Within r²SCAN-D4//ωB97X-D3(BJ), the product complex of the gas-phase ligand exchange Co(acac)2 + Si2H6 → CoH(acac) + CH3C(O)CHC(CH3)OSiH2SiH3 (quartet; acac: acetylacetonate) (remark: not checked against measurements) is found to have a H(298 K) − ΣH(free reactants, 298 K) of 75.7 kJ/mol.
Within RPBE//rev-vdW-DF2, the reaction CHCHCHCHCHCH* + O* → CHCHCHCHCCH* + OH* on the W(110) surface (remark: not checked against measurements) is found to have a reaction energy relative to isolated adsorbed species, without coadsorbate interactions of 0.31 eV.
Within r²SCAN ΔSCF on HSE06 geometries, a Si atom (bonded to 3 Si at 2.35 to 2.54 Å; 2.1 Å from the defect's centre; 6.2 Å into the Si0.75Ge0.25 from the interface) at a Ge vacancy (charge 0; 7.7 Å into the Si0.75Ge0.25 from the interface) in a stack of SiO₂/Si₀.₇₅Ge₀.₂₅(001) system with the in-plane lattice parameter fixed to that of Si (remark: atoms' shifts narrowly missed their lab check; one small model of the interface; the alloy is an ordered stand-in; the frozen core made Si's shifts 12% too large in test molecules) is found to have an E_B(Si 2p) − ⟨E_B⟩(Si 2p inside defect-free Si₀.₇₅Ge₀.₂₅) of -0.10 eV.
an excess Ca atom in non-crystalline Zn₂SiO₄ (net charge 0, mean of per-cell minimum-energy sites) was studied in DD-PBE0 on r²SCAN geometries (remark: not checked against measurements; a learned potential made the glass; the glass settled further in some cells), where its solution energy relative to an isolated Ca atom equals -4.32 eV.
aluminum and hydrogen co-doped monoclinic Hf₀.₅Zr₀.₅O₂ (P21/c) with cation-site and anion-site dopant fractions of 6.25% and 3.12% respectively (σ = 0, single SQS configuration, Hf₁₅Zr₁₅Al₂O₆₂H₂) was studied in DFT (LDA) (remark: not checked against measurements), where its pseudocubic short-axis length equals 5.069 Å, its second-longest pseudocubic lattice parameter equals 5.123 Å and its maximum pseudocubic lattice parameter equals 5.214 Å.
Interstitial Ti in Zn4SeS3 (space group P-43m) (an ordered alloy) was studied in DD-RSH-CAM (remark: a lower state may be missing; this method missed its lab check on levels), where its free-to-bound emission linewidth at room temperature (hole capture in charge state +1) equals 0.31 eV.
H₃PO₄ attack on Si(OH)₂F-OH in water with cleavage of the Si-O bond (with 3 extra explicit water molecules and 1 M etchant, via an associative route) was studied in r²SCAN-D4/SMD//B3LYP-D4 (remark: this method missed its lab check), where its free energy of intermediate 1 (adduct) at 25 °C with respect to the separated reactants equals 13.7 kJ/mol.
The etch step *ZnBr + *O + HBr(g) → *ZnBr-Br + *O-H, where Br is shared with Zn (HBr splitting its H-Br bond; once the site has reacted with 1 HBr) on bare wurtzite ZnO(10-10) (1.34 nm² cell) was studied in r²SCAN+rVV10, where its ΔE_ZPE for forming the product from the separated reactants equals 0.15 eV.
gas-phase negative ion formation via e⁻ + BH₂(NiPr₂) → BH(NiPr₂)⁻ + H was studied in CCSD(T)//ωB97X-D3(BJ) (remark: not checked against measurements), where its 0 K thermochemical threshold energy equals 4.45 eV.
A Si atom (bonded to 3 O at 1.61 to 1.62 Å and 1 Si at 2.33 Å; 1.2 Å from the defect's centre; 5.7 Å into the amorphous SiO2 from the interface) at an O vacancy (charge 0; 5.8 Å into the amorphous SiO2 from the interface) in a stack of orthorhombic Hf0.5Zr0.5O2(100) on amorphous SiO2 was studied in PBEsol ΔSCF on HSE06 geometries (remark: atoms' shifts narrowly missed their lab check; one small model of the interface; the alloy is an ordered stand-in; the frozen core made Si's shifts 12% too large in test molecules), where its Si 2p core-level shift (CLS) referenced to the same atom in the defect-free cell equals -0.62 eV, its Si 2p initial-state shift referenced to the same atom without the defect equals -0.22 eV and its Si 2p chemical shift due to final-state effects, relative to the same atom in the defect-free system equals -0.40 eV.
An O atom (neighbours Ga at 1.91 Å (which has 3 O), Zn at 2.06 Å (4 O), In at 2.11 Å (5 O), In at 2.34 Å (6 O); 3.21 Å from the defect) at interstitial H (charge -1; as H on metal; nearest metals Ga at 1.6 Å, Zn at 1.8 Å, In at 2.5 Å, Zn at 2.7 Å and Ga at 3.1 Å) in amorphous indium gallium zinc oxide with an atomic ratio of In:Ga:Zn = 4:1:1 was studied in LAK ΔSCF on r²SCAN geometries (remark: not checked against measurements; a learned potential made the glass; usually not the lowest form at this charge; includes a lasting rearrangement of the glass; without the cell's charged background, about 0.2 eV higher per unit of positive charge), where its O 1s XPS binding energy shift vs. the mean over O atoms in the defect-free film equals 0.35 eV.
An O atom (bonded to 1 In and 3 Zn at 1.95 to 2.19 Å) in a-In-Zn-O (cation ratio In:Zn = 2:1) (non-defective cell, melt-quench realization 3) was studied in HSE06 on r²SCAN geometries (remark: such values missed their lab check; a learned potential made the glass), where its nuclear quadrupole coupling constant C_Q of ¹⁷O equals -0.97 MHz.
Within DD-RSH-CAM, a Gd atom occupying a Ba lattice site (GdBa) in tetragonal BaTiO₃ (space group P4mm, no. 99) (remark: the perfect host is probably unstable at 0 K) is found to have a nearest-neighbour distance d_NN of Gd (neighbour: O), charge +1 of 2.35 Å, a Gd dopant offset from the lattice site at q = +1 of 0.46 Å, a nearest-neighbour distance d_NN of Gd (neighbour: O), charge 0 of 2.32 Å and a Gd dopant offset from the lattice site at q = 0 of 0.47 Å.
The adsorbed product of the step W(CO)5* → W(CO)4* + CO* (earlier: W(CO)6 dissociates at its bond to CO) on bare Pt(111) (coverage 0.94 per nm²) was studied in r²SCAN on r²SCAN+rVV10 geometries (remark: the program warned about the relaxation's electronic state; the product may have lower forms), where its work function (WF) of the surface with the adsorbed species equals 6.10 eV.
substitutionally V-doped HfS₂ (P-3m1, 4.17% of Hf sites, 6.2×10²⁰ cm⁻³) (bulk layered compound, periodic impurities in the neutral charge state, lattice vectors from r2SCAN+rVV10 before doping, SOC off) was studied in TASK on r²SCAN+rVV10 geometries (remark: not checked against measurements), where its V character at the bottom of the conduction band equals 13 % and its CBM exchange splitting ΔE_ex (minority − majority) equals -0.098 eV.
Within optB88-vdW//rev-vdW-DF2, the surface reaction NH₃_ads → NH₂_ads + H_ads on Ru(0001) with 11.8 × 10¹⁴ cm⁻² of preadsorbed F (in-plane cell area 1.02 nm²) (remark: not checked against measurements) is found to have a reaction energy relative to isolated adsorbed species, without coadsorbate interactions of 1.81 eV.